Computed values

The Be–vacancy complex (Be_Ga–V_As) in zinc blende gallium arsenide (space group F-43m, no. 216) (charge +1, spin 1/2, about Cs symmetry, nucleus: As with 4 Ga at 2.45 to 2.46 Å, 6.19 Å from the atom with the most spin) was studied in r2SCAN on HSE06 geometries (remark: this charge is never the stable one), where its arsenic-75 quadrupolar coupling constant C_Q equals -4.12 MHz and its Voronoi atomic spin population ρ equals 0.014 electrons.